First-principles data

Hafnium-site scandium adjacent to a vacancy on the oxygen sublattice (ScHf–VO) in baddeleyite-type hafnium dioxide (on the O site with 4 Hf neighbours at a mean 2.20 Å, net spin 0 μB at charge -1 and 1 μB at charge -2) was studied in HISS + one-dimensional multiphonon theory with HSE06 coupling (remark: the pair isn't bound at some charges; such values missed their lab check badly, and real capture can be far faster), where its electron-capture cross section of the -1 charge state at 300 K, direct multiphonon process equals 4.7e-18 cm².

Aluminum-site scandium (ScAl) in α-aluminium oxide in R-3c, #167 (net spin 0 μB at charge 0 and 1 μB at charge -1) was studied in r2SCAN + one-dimensional multiphonon theory with HSE06 coupling (remark: from an extrapolated curve; such values missed their lab check badly, and real capture can be far faster), where its electron-capture cross section of the 0 charge state at 300 K, direct multiphonon process equals 5.3e-16 cm².